DFT results

Calculations on bis(ethylcyclopentadienyl)ruthenium adsorbed on bare NiAl(110) surface (supercell area of 0.92 nm²) with r2SCAN+rVV10 (remark: crowded by its periodic images) yield a shortest adsorbate–surface H–Ni distance (H of the adsorbate, Ni of the surface) of 2.37 Å and a q_Bader of the adsorbed molecule of -0.06 e.